With PBE, we obtain for SnAuAg2 in P3m1 (remark: doubtful) an electronic density of states near the Fermi level (within about 0.4 eV) of 0.311 states/eV per atom.

Calculations on Al2YN3(110) in Cmc2_1 (10.0 Å film) with PBEsol yield an IP of 3.80 eV.

In the lab, CdSnP2 (I-42d) shows a band gap of 1.17 eV (chalcopyrite). Calculations on chalcopyrite cadmium tin diphosphide with GLLB-SC yield a computed min. direct gap of 1.053 eV.

Calculations on ferroelectric lithium metatantalate(11-20) (5.2 Å film) with HSE06 yield an IP of 7.37 eV.

With r2SCAN+SOC, we obtain for a film with its surfaces parallel to the (100) planes of iridium dioxide (IrO2) (about 9 Å thick, with S for the outermost O) an electronic density of states near the Fermi level (within about 0.2 eV) of 0.549 states/eV per atom.

With PBEsol, we obtain for NiCoSbI(11-20) in P3m1 (5.9 Å film) a surface energy γ of 0.66 J m⁻².

With HSE06, we obtain for Mg4S2SeTe in P3m1 a computed band-gap energy of 2.31 eV.

With PBEsol, we obtain for Fe6Mn(100) in C2/m (13.1 Å film) a work function of 4.40 eV.

In experiments on the (111) surface of SrF2 (Fm-3m), the surface energy is 0.356 J/m² (single crystal, (111) face, cleavage). With PBEsol, we obtain for the (111) surface of strontiofluorite (strontium difluoride) (6.6 Å film) a surface energy γ of 0.38 J m⁻².

With PBE, we obtain for an O_N center (site 5 of 6) in Al5GaN6 in P3m1 (1 in 24) (remark: doubtful) a computed maximum gap around the Fermi energy of 2.823 eV.

Calculations on a neutral Sn_Hf center in Hf2CSn MAX phase (32-atom cell, from the pure elements) with PBE (remark: doubtful: it includes the strain energy of another functional's geometry) yield a defect formation enthalpy ΔHf of 4.72 eV.

With PBEsol, we obtain for the (001) surface of Sc2SnO5 in Cmcm (5.2 Å film) a computed band-gap energy of 2.92 eV.